Calculated properties

Calculations on KSe₂Y [R3̄m] with GW (G0W0 from r²SCAN) yield a calculated VBM–CBM gap of 3.4 eV.
Calculations on Al₆LaMn [P4/mmm] with HSE06 yield a calculated VBM–CBM gap of 0.0 eV.
With GW (G0W0 from PBE), we obtain for MoO₈WZr [Cm] (pressure: 12 GPa) a calculated VBM–CBM gap of 4.4 eV.
Calculations on LaN₂O₂SiY [P3m1] (at the lattice parameters of LaYCN₂O₂) with HSE06 yield a calculated VBM–CBM gap of 1.9 eV.
Calculations on B5AlN4P2 [R3] with AM05 yield a calculated VBM–CBM gap of 2.2 eV.
With HSE06, we obtain for CaO₆Pb₂Zr [P4mm] a calculated VBM–CBM gap of 2.1 eV.
Calculations on C₇H₃F₂As [P2₁/m] (pressure: 4 GPa) with HSE06+D3 yield a calculated VBM–CBM gap of 2.6 eV.
Calculations on F₅Sb [I4/m] with r²SCAN+D3(BJ) yield a calculated VBM–CBM gap of 4.6 eV.
Calculations on Cu₂MgN₄W [I4̄2m] (under uniaxial strain of -3% in the [100] direction) with r2SCAN yield a calculated VBM–CBM gap of 0.0 eV.
Calculations on CdSe₂Sn [P3m1] (at the lattice parameters of SnZnSe₂) with mBEEF yield a calculated VBM–CBM gap of 0.0 eV.
Calculations on CoPdPt₂Sc₄ [R3̄m] with mBEEF yield a calculated VBM–CBM gap of 0.0 eV.
With r2SCAN, we obtain for FrCrS2 [R-3m] (spins tetrahedral) a calculated VBM–CBM gap of 1.6 eV.
With AM05, we obtain for low-temperature orthorhombic CuLa₂O₄ (shear strain of +1.5% between the [001] and [100] directions) a calculated VBM–CBM gap of 0.0 eV.
With M06-SX, we obtain for AuHg2AlS4 [I-42m] (on the lattice of AgHg2AlS4) a calculated VBM–CBM gap of 1.2 eV.
With HSE06, we obtain for AsGa₆N₂P₃ [P3m1] (shear strain of +4.5% between the [11̄00] and [0001] directions) a calculated VBM–CBM gap of 0.0 eV.
Calculations on O₃P₂ [P2₁/m] with MN12-SX yield a calculated VBM–CBM gap of 5.0 eV.